Computed values

## silicon carbide (SiC) (#216), (001)[100] shear loading, all other σij = 0
HSE06 on r²SCAN geometries results
remark: on a coarse k-mesh that may miss the band edges
band gap (at r2SCAN's highest stress): 0.00 eV

## indium(III) phosphide (InP) (#186), wurtzite-type, stretched along [101̄0] with transverse and shear stresses relaxed to zero
r2SCAN meta-GGA results
remark: on a k-mesh that may miss the band edges
computed band gap (at 12.5% tensile strain): 0.19 eV
computed band gap (at 15% tensile strain): 0.00 eV
computed band gap (at 17.5% tensile strain): 0.00 eV
computed band gap (at 18.4% tensile strain): 0.00 eV
computed band gap (at 20% tensile strain): 0.00 eV
computed band gap (at 22.5% tensile strain): 0.14 eV